Relaxed structures from a DFT study of P on S's site in free-standing monolayer MoS2 (2H) under 2% biaxial compression

They can include metastable forms and reference structures, such as a clean host or a free molecule. Learned potentials proposed many of the starting structures, and made any amorphous part.

A slab (Mo36PS71, charge +2, net moment 3 μB), relaxed in r2SCAN+rVV10:
108
Lattice="18.6531 0 0 -9.3265 16.154 0 0 0 19" pbc="T T F"
S 0.001 1.794 7.933
S 3.119 1.784 7.923
S 6.222 1.792 7.92
S 9.327 1.794 7.917
S 12.432 1.792 7.921
S 15.534 1.784 7.923
S -1.55 4.5 7.924
S 1.55 4.501 7.923
S 4.662 4.486 7.92
S 7.773 4.487 7.916
S 10.882 4.487 7.916
S 13.991 4.486 7.922
S -3.109 7.183 7.92
S 0 7.185 7.922
S 3.109 7.184 7.92
S 6.218 7.179 7.916
S 9.327 7.179 7.915
S 12.436 7.179 7.916
S -4.663 9.872 7.917
S -1.554 9.873 7.918
S 1.555 9.874 7.918
S 4.663 9.872 7.917
S 7.773 9.872 7.916
S 10.881 9.872 7.917
S -6.214 12.561 7.921
S -3.107 12.563 7.918
S 0 12.564 7.918
S 3.108 12.563 7.918
S 6.214 12.561 7.921
S 9.327 12.566 7.922
S -7.758 15.253 7.924
S -4.658 15.253 7.922
S -1.552 15.255 7.918
S 1.553 15.255 7.918
S 4.659 15.253 7.924
S 7.758 15.252 7.924
Mo 9.327 -0.001 9.497
Mo 1.571 2.701 9.507
Mo 4.671 2.69 9.499
Mo 7.775 2.692 9.497
Mo 10.879 2.692 9.497
Mo 13.983 2.689 9.5
Mo 17.083 2.7 9.507
Mo -3.11 5.392 9.5
Mo 0 5.397 9.507
Mo 3.111 5.392 9.499
Mo 6.219 5.385 9.496
Mo 9.327 5.385 9.494
Mo 12.434 5.385 9.497
Mo -4.665 8.079 9.498
Mo -1.556 8.082 9.5
Mo 1.556 8.082 9.5
Mo 4.665 8.079 9.497
Mo 7.773 8.076 9.494
Mo 10.881 8.076 9.495
Mo -6.216 10.767 9.498
Mo -3.108 10.769 9.498
Mo 0 10.77 9.498
Mo 3.109 10.769 9.498
Mo 6.217 10.766 9.497
Mo 9.327 10.768 9.497
Mo -7.766 13.456 9.5
Mo -4.659 13.457 9.5
Mo -1.553 13.46 9.498
Mo 1.553 13.46 9.498
Mo 4.659 13.457 9.501
Mo 7.767 13.456 9.501
Mo -6.206 16.148 9.507
Mo 6.208 16.147 9.508
Mo 9.326 16.135 9.507
Mo -3.103 16.152 9.5
Mo 3.104 16.152 9.501
P 0.001 1.794 11.027
S 3.128 1.789 11.084
S 6.226 1.793 11.078
S 9.327 1.795 11.077
S 12.427 1.793 11.079
S 15.526 1.788 11.085
S -1.557 4.505 11.085
S 1.559 4.506 11.084
S 4.667 4.489 11.077
S 7.774 4.488 11.075
S 10.879 4.488 11.075
S 13.986 4.489 11.078
S -3.112 7.186 11.079
S 0 7.193 11.083
S 3.112 7.187 11.078
S 6.22 7.179 11.075
S 9.327 7.179 11.074
S 12.433 7.18 11.076
S -4.663 9.871 11.078
S -1.554 9.876 11.079
S 1.555 9.876 11.079
S 4.664 9.871 11.077
S 7.773 9.869 11.076
S 10.881 9.869 11.076
S -6.212 12.558 11.079
S -3.105 12.561 11.079
S 0 12.564 11.078
S 3.105 12.562 11.079
S 6.213 12.557 11.079
S 9.327 12.559 11.078
S -7.757 15.245 11.084
S -4.651 15.25 11.083
S 4.652 15.249 11.084
S 7.758 15.243 11.085
S -1.551 15.254 11.079
S 1.551 15.254 11.079

A slab (Mo36PS71, charge +2, net moment 1 μB), relaxed in r2SCAN+rVV10:
108
Lattice="18.6531 0 0 -9.3265 16.154 0 0 0 19" pbc="T T F"
S -0.001 1.796 7.933
S 3.12 1.785 7.922
S 6.221 1.793 7.921
S 9.326 1.795 7.917
S 12.431 1.793 7.919
S 15.533 1.784 7.921
S -1.551 4.502 7.92
S 1.55 4.5 7.922
S 4.662 4.487 7.921
S 7.772 4.487 7.917
S 10.88 4.487 7.916
S 13.99 4.487 7.919
S -3.11 7.184 7.919
S 0 7.186 7.921
S 3.109 7.184 7.919
S 6.217 7.179 7.916
S 9.326 7.18 7.915
S 12.435 7.18 7.915
S -4.663 9.873 7.916
S -1.555 9.875 7.916
S 1.554 9.874 7.917
S 4.663 9.873 7.916
S 7.772 9.872 7.916
S 10.88 9.872 7.916
S -6.214 12.562 7.92
S -3.108 12.564 7.917
S -0.001 12.565 7.917
S 3.107 12.563 7.917
S 6.214 12.562 7.919
S 9.326 12.567 7.92
S -7.758 15.253 7.921
S -4.659 15.255 7.923
S -1.553 15.256 7.918
S 1.551 15.256 7.917
S 4.657 15.254 7.92
S 7.759 15.254 7.922
Mo 6.223 -0.001 9.501
Mo 9.326 0 9.498
Mo 1.573 2.701 9.505
Mo 4.67 2.69 9.5
Mo 7.774 2.693 9.498
Mo 10.878 2.693 9.497
Mo 13.982 2.692 9.498
Mo 17.08 2.703 9.506
Mo -3.11 5.391 9.497
Mo -0.001 5.397 9.505
Mo 3.109 5.393 9.499
Mo 6.219 5.386 9.497
Mo 9.326 5.386 9.495
Mo 12.433 5.386 9.496
Mo -4.666 8.08 9.496
Mo -1.556 8.083 9.498
Mo 1.556 8.082 9.498
Mo 4.664 8.08 9.497
Mo 7.772 8.077 9.495
Mo 10.88 8.077 9.495
Mo -6.218 10.767 9.497
Mo -3.108 10.77 9.497
Mo -0.001 10.772 9.496
Mo 3.108 10.77 9.496
Mo 6.216 10.767 9.497
Mo 9.327 10.769 9.496
Mo -7.767 13.457 9.499
Mo -4.659 13.458 9.5
Mo -1.554 13.461 9.498
Mo 1.553 13.461 9.497
Mo 4.659 13.459 9.499
Mo 7.766 13.457 9.499
Mo -6.209 16.148 9.507
Mo 6.205 16.148 9.505
Mo 9.329 16.135 9.506
Mo 3.103 16.152 9.499
P -0.002 1.795 11.021
S 3.127 1.789 11.085
S 6.225 1.794 11.08
S 9.326 1.796 11.078
S 12.428 1.794 11.077
S 15.525 1.788 11.083
S -1.558 4.507 11.083
S 1.556 4.505 11.083
S 4.666 4.49 11.077
S 7.774 4.489 11.076
S 10.879 4.489 11.075
S 13.986 4.49 11.076
S -3.112 7.187 11.076
S -0.001 7.193 11.081
S 3.111 7.187 11.078
S 6.218 7.181 11.076
S 9.326 7.181 11.074
S 12.434 7.181 11.075
S -4.664 9.872 11.077
S -1.554 9.876 11.078
S 1.554 9.876 11.077
S 4.663 9.873 11.077
S 7.772 9.87 11.075
S 10.88 9.87 11.075
S -6.213 12.558 11.078
S -3.106 12.562 11.079
S 0 12.565 11.077
S 3.105 12.562 11.077
S 6.212 12.558 11.078
S 9.326 12.561 11.077
S -7.758 15.244 11.085
S 7.757 15.245 11.083
S -4.653 15.251 11.083
S -1.55 15.254 11.079
S 1.551 15.254 11.078
S 4.651 15.251 11.082

A slab (Mo36PS71, charge +1), relaxed in r2SCAN+rVV10:
108
Lattice="18.6531 0 0 -9.3265 16.154 0 0 0 19" pbc="T T F"
S 0.001 1.807 7.873
S 3.132 1.79 7.876
S 6.225 1.792 7.903
S 9.327 1.795 7.907
S 12.429 1.792 7.903
S 15.522 1.791 7.876
S -1.547 4.49 7.91
S 1.549 4.489 7.911
S 4.669 4.496 7.904
S 7.777 4.488 7.907
S 10.877 4.488 7.907
S 13.985 4.496 7.903
S -3.11 7.181 7.914
S 0.001 7.187 7.912
S 3.111 7.181 7.914
S 6.216 7.182 7.913
S 9.327 7.185 7.913
S 12.438 7.182 7.913
S -4.663 9.874 7.915
S -1.551 9.868 7.918
S 1.552 9.868 7.918
S 4.664 9.874 7.916
S 7.774 9.871 7.913
S 10.88 9.871 7.913
S -6.209 12.557 7.904
S -3.108 12.558 7.911
S 0.001 12.562 7.914
S 3.109 12.558 7.911
S 6.21 12.557 7.904
S 9.327 12.565 7.909
S -7.765 15.249 7.884
S -1.548 15.249 7.904
S 1.549 15.249 7.904
S 7.767 15.249 7.884
S -4.656 15.253 7.903
S 4.657 15.253 7.904
Mo 0.001 0.033 9.44
Mo 3.106 0.012 9.467
Mo 15.548 0.012 9.467
Mo 1.57 2.651 9.466
Mo 4.663 2.697 9.473
Mo 7.772 2.692 9.483
Mo 10.882 2.692 9.483
Mo 13.99 2.697 9.473
Mo 17.084 2.652 9.465
Mo 0.001 5.4 9.489
Mo 3.111 5.381 9.485
Mo 6.224 5.383 9.486
Mo 9.327 5.388 9.488
Mo 12.43 5.383 9.486
Mo 15.543 5.381 9.485
Mo -4.663 8.08 9.493
Mo -1.556 8.072 9.495
Mo 1.557 8.072 9.495
Mo 4.664 8.08 9.493
Mo 7.771 8.077 9.492
Mo 10.883 8.077 9.492
Mo -3.106 10.767 9.493
Mo 0 10.771 9.495
Mo 3.107 10.767 9.493
Mo 6.222 10.77 9.492
Mo 9.327 10.773 9.488
Mo 12.432 10.77 9.492
Mo -7.761 13.464 9.477
Mo -4.663 13.46 9.485
Mo -1.557 13.46 9.489
Mo 1.558 13.46 9.489
Mo 4.663 13.46 9.485
Mo 7.762 13.464 9.477
Mo -3.099 16.149 9.481
Mo 3.1 16.149 9.481
Mo 0 16.152 9.485
S -1.55 4.46 11.047
S 1.551 4.46 11.048
S -7.783 15.279 11.039
S 7.784 15.28 11.039
P 0 1.805 11.127
S 3.113 1.789 11.06
S 6.215 1.792 11.056
S 9.327 1.795 11.061
S 12.439 1.792 11.056
S 15.541 1.79 11.06
S 4.666 4.485 11.06
S 7.775 4.484 11.066
S 10.878 4.484 11.066
S 13.988 4.485 11.06
S -3.111 7.171 11.07
S 0 7.179 11.076
S 3.112 7.171 11.07
S 6.217 7.176 11.068
S 9.327 7.181 11.069
S 12.437 7.176 11.068
S -4.665 9.875 11.071
S -1.553 9.869 11.073
S 1.554 9.869 11.073
S 4.666 9.875 11.071
S 7.776 9.874 11.069
S 10.878 9.874 11.069
S -6.217 12.569 11.066
S -3.111 12.565 11.068
S 0 12.569 11.069
S 3.112 12.565 11.068
S 6.218 12.569 11.067
S 9.327 12.579 11.056
S -4.669 15.265 11.052
S -1.552 15.255 11.066
S 1.553 15.255 11.066
S 4.67 15.265 11.052

A slab (Mo36PS71, charge +1, net moment 2 μB), relaxed in r2SCAN+rVV10:
108
Lattice="18.6531 0 0 -9.3265 16.154 0 0 0 19" pbc="T T F"
S -0.003 1.796 7.931
S 3.124 1.784 7.916
S 6.224 1.79 7.918
S 9.326 1.795 7.918
S 12.434 1.792 7.923
S 15.533 1.781 7.924
S -1.548 4.502 7.924
S 1.548 4.499 7.924
S 4.66 4.488 7.92
S 7.774 4.489 7.916
S 10.881 4.486 7.917
S 13.989 4.488 7.921
S -3.109 7.182 7.922
S -0.001 7.188 7.923
S 3.11 7.185 7.922
S 6.217 7.178 7.918
S 9.325 7.182 7.916
S 12.437 7.18 7.917
S -4.664 9.873 7.918
S -1.551 9.874 7.919
S 1.555 9.872 7.921
S 4.662 9.874 7.921
S 7.773 9.873 7.919
S 10.88 9.87 7.917
S -6.211 12.561 7.919
S -3.106 12.56 7.918
S 0 12.565 7.92
S 3.11 12.564 7.922
S 6.213 12.56 7.923
S 9.324 12.567 7.922
S -7.757 15.249 7.918
S -4.658 15.254 7.921
S -1.549 15.255 7.918
S 1.553 15.253 7.92
S 4.657 15.254 7.926
S 7.759 15.254 7.926
Mo 9.328 0 9.497
Mo 1.574 2.693 9.502
Mo 4.673 2.69 9.495
Mo 7.773 2.693 9.495
Mo 10.879 2.691 9.496
Mo 13.985 2.692 9.499
Mo 17.078 2.702 9.507
Mo -3.111 5.389 9.499
Mo 0 5.401 9.507
Mo 3.108 5.393 9.498
Mo 6.219 5.383 9.495
Mo 9.328 5.387 9.494
Mo 12.433 5.386 9.496
Mo -4.664 8.08 9.496
Mo -1.557 8.083 9.5
Mo 1.556 8.08 9.501
Mo 4.666 8.08 9.498
Mo 7.77 8.077 9.495
Mo 10.881 8.075 9.494
Mo -3.107 10.767 9.497
Mo 0.002 10.772 9.499
Mo 3.107 10.77 9.5
Mo 6.217 10.766 9.499
Mo 9.328 10.77 9.497
Mo 12.434 10.768 9.496
Mo -7.764 13.455 9.497
Mo -4.656 13.458 9.497
Mo -1.555 13.461 9.497
Mo 1.554 13.459 9.499
Mo 4.662 13.459 9.503
Mo 7.763 13.457 9.501
Mo -9.318 16.137 9.502
Mo -6.211 16.15 9.501
Mo -3.101 16.15 9.497
Mo 6.205 16.147 9.509
Mo 3.102 16.152 9.501
P -0.003 1.797 11.018
S 3.131 1.788 11.079
S 6.225 1.791 11.074
S 9.325 1.797 11.074
S 12.429 1.795 11.077
S 15.525 1.787 11.084
S -1.556 4.507 11.082
S 1.556 4.5 11.079
S 4.665 4.488 11.073
S 7.775 4.489 11.072
S 10.879 4.487 11.073
S 13.985 4.491 11.076
S -3.113 7.185 11.077
S -0.002 7.195 11.083
S 3.113 7.186 11.078
S 6.219 7.177 11.074
S 9.325 7.181 11.072
S 12.435 7.181 11.073
S -4.665 9.873 11.075
S -1.553 9.877 11.078
S 1.554 9.874 11.079
S 4.663 9.872 11.078
S 7.775 9.87 11.075
S 10.88 9.868 11.073
S -6.21 12.559 11.075
S -3.106 12.56 11.076
S -0.002 12.566 11.077
S 3.107 12.563 11.079
S 6.213 12.556 11.08
S 9.327 12.563 11.075
S -7.756 15.243 11.08
S 7.764 15.248 11.08
S -4.654 15.252 11.076
S -1.55 15.255 11.076
S 1.55 15.253 11.079
S 4.65 15.252 11.084

A slab (Mo36PS71, charge +1), relaxed in r2SCAN+rVV10:
108
Lattice="18.6531 0 0 -9.3265 16.154 0 0 0 19" pbc="T T F"
S -0.01 1.787 7.872
S 3.117 1.793 7.885
S 6.228 1.791 7.904
S 9.325 1.793 7.915
S 12.433 1.794 7.913
S 15.546 1.788 7.909
S -1.562 4.509 7.874
S 1.559 4.496 7.883
S 4.663 4.486 7.908
S 7.772 4.489 7.912
S 10.88 4.484 7.913
S 13.98 4.486 7.903
S -3.11 7.187 7.902
S 0 7.187 7.903
S 3.111 7.19 7.903
S 6.22 7.179 7.912
S 9.322 7.176 7.912
S 12.432 7.183 7.906
S -4.663 9.871 7.906
S -1.551 9.88 7.903
S 1.56 9.876 7.91
S 4.662 9.871 7.915
S 7.769 9.872 7.913
S 10.883 9.867 7.906
S -6.212 12.56 7.903
S -3.099 12.563 7.903
S 0.003 12.565 7.914
S 3.11 12.568 7.917
S 6.217 12.562 7.914
S 9.322 12.555 7.903
S -7.757 15.239 7.878
S -4.656 15.252 7.902
S -1.549 15.259 7.911
S 1.559 15.256 7.917
S 4.657 15.252 7.911
S 7.767 15.26 7.911
Mo 1.525 2.678 9.439
Mo 0.041 0.008 9.467
Mo 6.219 0 9.484
Mo 9.33 -0.001 9.493
Mo 12.439 0.004 9.495
Mo -1.526 2.726 9.463
Mo 4.667 2.681 9.477
Mo 7.77 2.694 9.491
Mo 10.878 2.69 9.493
Mo 13.992 2.695 9.484
Mo -0.008 5.373 9.466
Mo 3.102 5.393 9.476
Mo 6.215 5.383 9.488
Mo 9.327 5.382 9.491
Mo 12.435 5.39 9.485
Mo 15.542 5.382 9.472
Mo -4.663 8.076 9.482
Mo -1.555 8.087 9.48
Mo 1.556 8.078 9.484
Mo 4.664 8.073 9.491
Mo 7.771 8.078 9.491
Mo 10.878 8.075 9.487
Mo -6.217 10.769 9.482
Mo -3.107 10.77 9.484
Mo 0.003 10.767 9.489
Mo 3.11 10.772 9.493
Mo 6.215 10.767 9.493
Mo 9.331 10.765 9.486
Mo -4.654 13.456 9.48
Mo -1.554 13.464 9.489
Mo 1.553 13.461 9.495
Mo 4.668 13.462 9.495
Mo 7.777 13.461 9.485
Mo 10.877 13.459 9.473
Mo -6.229 16.149 9.467
Mo 6.205 16.145 9.489
S 3.082 1.793 11.037
S 15.572 1.805 11.045
S 1.541 4.466 11.039
S 7.793 15.273 11.049
P -0.008 1.787 11.128
S 6.213 1.791 11.066
S 9.323 1.794 11.071
S 12.442 1.801 11.07
S -1.551 4.492 11.059
S 4.651 4.479 11.056
S 7.768 4.489 11.069
S 10.885 4.488 11.068
S 13.992 4.489 11.058
S -3.104 7.178 11.055
S -0.004 7.169 11.05
S 3.104 7.177 11.066
S 6.218 7.175 11.069
S 9.325 7.178 11.068
S 12.437 7.183 11.065
S -4.663 9.871 11.06
S -1.554 9.873 11.065
S 1.555 9.869 11.068
S 4.662 9.868 11.071
S 7.775 9.874 11.068
S 10.886 9.871 11.065
S -6.217 12.568 11.055
S -3.107 12.563 11.065
S -0.004 12.561 11.069
S 3.11 12.566 11.073
S 6.226 12.566 11.07
S 9.33 12.562 11.06
S -7.766 15.255 11.06
S -4.673 15.257 11.052
S -1.557 15.258 11.067
S 1.558 15.257 11.073
S 4.664 15.256 11.075

A slab (Mo36PS71, net moment 1 μB), relaxed in r2SCAN+rVV10:
108
Lattice="18.6531 0 0 -9.3265 16.154 0 0 0 19" pbc="T T F"
S 0.006 1.798 7.874
S 3.121 1.787 7.894
S 6.221 1.793 7.909
S 9.327 1.794 7.911
S 12.428 1.792 7.902
S 15.529 1.79 7.877
S -1.549 4.491 7.896
S 1.553 4.499 7.896
S 4.669 4.49 7.903
S 7.774 4.486 7.911
S 10.879 4.488 7.909
S 13.99 4.491 7.904
S -3.108 7.184 7.908
S 0.001 7.186 7.906
S 3.11 7.182 7.909
S 6.218 7.181 7.911
S 9.329 7.18 7.913
S 12.437 7.18 7.912
S -4.661 9.873 7.915
S -1.554 9.872 7.914
S 1.552 9.873 7.911
S 4.663 9.872 7.911
S 7.773 9.869 7.91
S 10.882 9.872 7.913
S -6.213 12.562 7.908
S -3.108 12.563 7.914
S -0.001 12.563 7.913
S 3.105 12.56 7.908
S 6.212 12.558 7.902
S 9.33 12.562 7.905
S 7.761 15.245 7.878
S -7.766 15.258 7.895
S -4.656 15.253 7.906
S -1.553 15.252 7.911
S 1.549 15.253 7.907
S 4.657 15.252 7.903
Mo 18.633 0.016 9.449
Mo 3.117 0.005 9.476
Mo 15.552 0.005 9.466
Mo 1.547 2.684 9.468
Mo 4.663 2.696 9.478
Mo 7.773 2.691 9.487
Mo 10.883 2.692 9.486
Mo 13.991 2.687 9.472
Mo 17.1 2.665 9.451
Mo -3.105 5.385 9.478
Mo 0.008 5.39 9.477
Mo 3.112 5.381 9.479
Mo 6.22 5.385 9.486
Mo 9.327 5.384 9.489
Mo 12.435 5.382 9.485
Mo -4.661 8.077 9.49
Mo -1.554 8.074 9.488
Mo 1.554 8.079 9.487
Mo 4.663 8.078 9.488
Mo 7.773 8.077 9.489
Mo 10.883 8.078 9.49
Mo -6.217 10.771 9.49
Mo -3.108 10.769 9.492
Mo 0 10.769 9.491
Mo 3.107 10.768 9.488
Mo 6.219 10.77 9.486
Mo 9.325 10.77 9.486
Mo -7.768 13.464 9.478
Mo -4.665 13.462 9.488
Mo -1.554 13.46 9.491
Mo 1.555 13.461 9.488
Mo 4.66 13.458 9.481
Mo 7.768 13.464 9.473
Mo -3.106 16.151 9.486
Mo -0.001 16.152 9.488
Mo 3.104 16.152 9.481
S 15.558 1.791 11.048
S -1.544 4.459 11.039
S -7.79 15.28 11.039
S 4.672 15.261 11.049
S 7.777 15.271 11.047
P 0.011 1.802 11.126
S 3.099 1.796 11.054
S 6.212 1.795 11.061
S 9.328 1.794 11.064
S 12.441 1.792 11.058
S 1.551 4.475 11.054
S 4.662 4.485 11.059
S 7.772 4.485 11.065
S 10.883 4.486 11.065
S 13.997 4.481 11.054
S -3.106 7.172 11.065
S 0.002 7.175 11.063
S 3.107 7.173 11.061
S 6.217 7.179 11.065
S 9.328 7.18 11.066
S 12.438 7.175 11.065
S -4.663 9.872 11.068
S -1.554 9.868 11.068
S 1.554 9.871 11.067
S 4.664 9.873 11.065
S 7.773 9.873 11.065
S 10.879 9.875 11.066
S -6.222 12.57 11.065
S -3.111 12.566 11.067
S 0.002 12.565 11.068
S 3.11 12.564 11.064
S 6.219 12.57 11.059
S 9.326 12.574 11.054
S -4.666 15.26 11.062
S -1.554 15.256 11.067
S 1.556 15.257 11.064

A slab (Mo36PS71, charge +1), relaxed in HSE06:
108
Lattice="18.5239 0 0 -9.262 16.0422 0 0 0 19" pbc="T T F"
S 0.002 1.798 7.872
S 3.113 1.783 7.876
S 6.183 1.782 7.905
S 9.261 1.783 7.906
S 12.34 1.782 7.902
S 15.412 1.783 7.871
S -1.538 4.455 7.918
S 1.54 4.456 7.919
S 4.637 4.466 7.908
S 7.722 4.459 7.908
S 10.801 4.46 7.906
S 13.887 4.467 7.905
S -3.087 7.131 7.917
S 0 7.133 7.917
S 3.088 7.13 7.918
S 6.174 7.133 7.916
S 9.262 7.136 7.915
S 12.35 7.134 7.915
S -4.632 9.805 7.918
S -1.542 9.798 7.92
S 1.542 9.798 7.92
S 4.632 9.804 7.919
S 7.72 9.803 7.916
S 10.804 9.804 7.916
S -6.168 12.471 7.907
S -3.088 12.471 7.913
S 0 12.473 7.914
S 3.087 12.47 7.911
S 6.168 12.47 7.906
S 9.263 12.477 7.915
S -7.713 15.144 7.887
S -4.625 15.148 7.907
S -1.54 15.145 7.904
S 1.538 15.144 7.902
S 4.626 15.147 7.904
S 7.714 15.141 7.883
Mo -0.003 0.038 9.424
Mo 3.085 0.023 9.46
Mo 15.443 0.023 9.457
Mo 1.562 2.623 9.464
Mo 16.961 2.621 9.46
Mo 4.631 2.678 9.469
Mo 7.72 2.676 9.476
Mo 10.805 2.676 9.474
Mo 13.893 2.677 9.465
Mo 3.094 5.343 9.483
Mo 6.181 5.347 9.481
Mo 12.343 5.346 9.479
Mo 15.431 5.344 9.481
Mo 0.001 5.358 9.487
Mo 9.262 5.351 9.48
Mo -4.631 8.023 9.487
Mo -1.544 8.015 9.49
Mo 1.544 8.015 9.491
Mo 4.631 8.023 9.488
Mo 7.717 8.023 9.486
Mo 10.807 8.023 9.486
Mo -6.178 10.698 9.487
Mo -3.086 10.692 9.487
Mo 0 10.694 9.488
Mo 3.086 10.692 9.486
Mo 6.179 10.698 9.486
Mo 9.262 10.697 9.484
Mo -7.706 13.374 9.475
Mo -4.632 13.366 9.479
Mo -1.546 13.368 9.48
Mo 1.546 13.368 9.479
Mo 4.632 13.365 9.477
Mo 7.706 13.374 9.473
Mo -3.078 16.039 9.474
Mo 0 16.04 9.475
Mo 3.078 16.039 9.47
S 6.175 1.78 11.041
S 9.263 1.782 11.043
S 12.349 1.78 11.038
S 15.428 1.778 11.05
S -1.544 4.423 11.033
S 1.544 4.426 11.036
S 4.638 4.454 11.049
S 10.802 4.454 11.049
S 13.887 4.453 11.045
S 9.262 12.491 11.044
S -7.731 15.183 11.021
S -4.638 15.161 11.036
S -1.541 15.15 11.049
S 1.543 15.151 11.047
S 4.639 15.162 11.031
S 7.728 15.181 11.021
P 0.001 1.8 11.129
S 3.096 1.779 11.053
S 7.723 4.454 11.051
S -3.09 7.121 11.057
S 0 7.128 11.064
S 3.09 7.122 11.058
S 6.176 7.128 11.055
S 9.263 7.131 11.054
S 12.349 7.127 11.053
S -4.632 9.806 11.056
S -1.543 9.801 11.058
S 1.543 9.802 11.058
S 4.633 9.806 11.057
S 7.721 9.806 11.056
S 10.803 9.806 11.056
S -6.173 12.484 11.055
S -3.088 12.479 11.052
S 0.001 12.482 11.051
S 3.089 12.48 11.051
S 6.173 12.484 11.054

A slab (Mo36PS71, net moment 1 μB), relaxed in HSE06:
108
Lattice="18.5239 0 0 -9.262 16.0422 0 0 0 19" pbc="T T F"
S 0.006 1.787 7.874
S 3.102 1.777 7.896
S 6.179 1.781 7.913
S 9.261 1.782 7.915
S 12.34 1.782 7.906
S 15.418 1.781 7.874
S -1.539 4.457 7.901
S 1.545 4.469 7.899
S 4.638 4.46 7.908
S 7.722 4.457 7.915
S 10.805 4.458 7.914
S 13.892 4.461 7.91
S -3.086 7.133 7.915
S 0 7.134 7.913
S 3.088 7.133 7.914
S 6.177 7.132 7.916
S 9.265 7.132 7.919
S 12.351 7.132 7.919
S -4.63 9.804 7.922
S -1.545 9.803 7.921
S 1.541 9.804 7.916
S 4.631 9.803 7.916
S 7.72 9.802 7.915
S 10.808 9.804 7.919
S -6.171 12.477 7.915
S -3.088 12.476 7.921
S -0.002 12.475 7.918
S 3.083 12.473 7.911
S 6.17 12.47 7.906
S 9.265 12.475 7.912
S -4.626 15.148 7.913
S -1.544 15.148 7.915
S 1.538 15.148 7.911
S 4.624 15.147 7.905
S 7.708 15.136 7.875
S -7.714 15.154 7.9
Mo 18.493 0.018 9.438
Mo 16.976 2.635 9.44
Mo 3.094 0.012 9.472
Mo 6.176 -0.001 9.483
Mo 9.261 -0.001 9.483
Mo 12.345 0 9.475
Mo 15.448 0.008 9.456
Mo 1.537 2.665 9.465
Mo 4.632 2.679 9.475
Mo 7.72 2.674 9.483
Mo 10.806 2.674 9.481
Mo 13.895 2.667 9.468
Mo -3.084 5.346 9.476
Mo 0.012 5.348 9.474
Mo 3.093 5.345 9.476
Mo 6.177 5.349 9.482
Mo 9.263 5.348 9.485
Mo 12.349 5.345 9.483
Mo -4.628 8.02 9.489
Mo -1.543 8.017 9.487
Mo 1.543 8.022 9.484
Mo 4.632 8.022 9.484
Mo 7.719 8.022 9.486
Mo 10.808 8.022 9.488
Mo -6.175 10.698 9.489
Mo -3.087 10.694 9.49
Mo 0 10.694 9.488
Mo 3.086 10.694 9.484
Mo 6.176 10.695 9.483
Mo 9.26 10.696 9.484
Mo -7.716 13.373 9.477
Mo -4.634 13.37 9.486
Mo -1.544 13.368 9.488
Mo 1.544 13.368 9.483
Mo 4.629 13.364 9.475
Mo 7.713 13.374 9.469
S 3.08 1.788 11.045
S 6.17 1.784 11.049
S 12.354 1.78 11.045
S 15.451 1.775 11.036
S -1.532 4.42 11.024
S 1.544 4.444 11.044
S 13.899 4.449 11.043
S 4.632 4.456 11.047
S 3.087 7.124 11.05
S 6.175 12.483 11.046
S 9.26 12.488 11.044
S -7.742 15.181 11.024
S -4.636 15.157 11.049
S 4.641 15.157 11.032
S 7.721 15.17 11.034
P 0.021 1.795 11.126
S 9.263 1.782 11.051
S 7.719 4.456 11.053
S 10.808 4.454 11.053
S -3.083 7.12 11.055
S 0.002 7.122 11.051
S 6.175 7.13 11.053
S 9.263 7.13 11.055
S 12.351 7.126 11.055
S -4.631 9.803 11.058
S -1.543 9.8 11.057
S 1.545 9.802 11.055
S 4.632 9.804 11.052
S 7.718 9.806 11.054
S 10.804 9.807 11.056
S -6.181 12.486 11.055
S -3.089 12.48 11.057
S 0.002 12.478 11.055
S 3.089 12.479 11.051
S -1.544 15.152 11.055
S 1.546 15.151 11.05
